Calculated properties

Within r²SCAN, zinc blende SiSn is found to have a D_calc of 4.479 g/cc, an average nearest-neighbor distance of 2.605 Å, a lattice parameter a of 6.016 Å and a min. NN distance for Sn of 2.605 Å.